Crystal	Symmetry	Case	expt.	Theory	Remark	Result
AcVO4	P21/c	temperature: 600, mass of: Ac, mass: 138.9	-	Boltzmann equation in r2SCAN+U, with Ac's mass set to 138.9	-	average lattice thermal conductivity at 600 K (BTE, r2SCAN+U) with the atomic mass of one element changed 1.58 W/(m K); maximum directional κ_lat at T = 600 K from the phonon BTE with r²SCAN+U force constants and an artificial mass for one element 1.83 W/(m K); lattice thermal conductivity along the least conductive direction at 600 K (BTE, r2SCAN+U, atomic mass of one element modified) 1.42 W/(m K); κ_L,max/κ_L,min at 600 K with the mass of one element modified (r²SCAN+U, BTE) 1.29; average κ_L without isotope scattering at 600 K (r2SCAN+U BTE, one element's mass changed) 1.58 W/(m K); mean phonon Γ/ω at 600 K (r2SCAN+U BTE, atomic mass of one species altered) 5.34 %
rhombohedral Dy1 Se2 Tl1	R-3m, no. 166	-	-	HSE06	4f levels left out	calculated E_g 1.7 eV
tetragonal Be1 Se2 Zn1	I-42d, no. 122	-	-	Meep, on r2SCAN+rVV10 with the gap of HSE06	-	metalens zone efficiency at 532 nm 63 %
monoclinic Ca2 F2 O2 (1 1 -2)	C2/m, no. 12	-	-	r2SCAN+rVV10	-	surface energy per unit area 0.8 J/m2
orthorhombic As3 Cs1 Pt10	Amm2, no. 38	-	-	r2SCAN	-	resistivity ρ at 300 K 46 micro-ohm cm
trigonal O18 Re5 Ti1	P-3m1, no. 164	-	-	r2SCAN, from the optical spectrum	-	ħω_p (Drude) 3.91 eV
orthorhombic As2 Pd1	Pnnm, no. 58	-	As2 Pd1 (pyrite, Pa-3): density = 7.935 g/cm³ (298 K)	r2SCAN	-	ρ_calc 7.53 g cm⁻³; energy relative to competing phases 22 meV/atom; crystal binding energy relative to isolated atoms 3.60 eV atom⁻¹; density of states at the Fermi level 0.26 per eV per atom
orthorhombic Al3 Nb1 O20 Ta2 Ti4	Pnc2, no. 30	-	-	r2SCAN with the gap of HSE06, with independent particles	-	thin-film extinction coefficient (k) at λ = 193 nm 1.29; refractive index n of the film at 193 nm 2.34